Computed values

r2SCAN+rVV10 predicts that a free-standing ZrO2 slab (parent phase: polar orthorhombic Pca21, orientation: (111), cation layers: 5) (polar c direction, ε∥ = -1.5% (biaxial), both faces bare) (remark: not checked against measurements) has a ⟨M–O⟩ bond length of 2-coordinated O at the positive polar (P⁺) termination of 2.02 Å, an avg. Bader charge of O (CN = 2, +P surface) of -1.29 e, a ⟨M–O⟩ bond length of 3-coordinated O at the positive polar (P⁺) termination of 2.17 Å, an avg. Bader charge of O (CN = 3, +P surface) of -1.35 e, a ⟨M–O⟩ bond length of 4-coordinated O at the positive polar (P⁺) termination of 2.18 Å and an avg. Bader charge of O (CN = 4, +P surface) of -1.35 e.
r2SCAN+rVV10 predicts that a free-standing Hf0.5Zr0.5O2 slab (parent phase: polar orthorhombic Pca21, orientation: (011), cation layers: 8) ([001] polar axis, Hf and Zr on alternating atomic planes, coverage per 37 Å² of 1 OH⁻ (positive face) and 1 H⁺ (negative face)) (remark: not checked against measurements) has an average bond length of 2-fold coordinated O at the negative polar surface of 2.06 Å, a Bader charge averaged over O atoms bound to 2 cations on the face with negative polarization charge of -1.31 e, an average bond length of 3-fold coordinated O at the negative polar surface of 2.12 Å, a Bader charge averaged over O atoms bound to 3 cations on the face with negative polarization charge of -1.31 e, a ⟨d(M–OH)⟩ for μ_2-OH on the P− face of 2.21 Å and a mean Bader charge of μ_2-OH on the face at the negative end of the polarization of -0.72 e.
r2SCAN+rVV10 predicts that a free-standing (110) film of 8 cation layers cut from monoclinic (P21/c) HfO2 (at +1.5% biaxial strain, bare) (remark: not checked against measurements) has an average bond length d_avg of surface O coordinated to 2 metal atoms of 1.98 Å, a mean Bader charge qB of μ_2-O at the surface of -1.25 e, an average bond length d_avg of surface O coordinated to 3 metal atoms of 2.11 Å and a mean Bader charge qB of μ_3-O at the surface of -1.31 e.